Calculated properties

When Cu9In4 [P-43m, #215] (10 GPa) is calculated with r2SCAN meta-GGA, the lowest optical phonon at the zone centre (negative if imaginary) is 10.40 cm⁻¹.
We ran PET-OMAD-S (machine-learned potential) on Na2AlH5 [P4/mmm, #123] and found that its lowest optical phonon at the zone centre (negative if imaginary) is -257.3 cm⁻¹.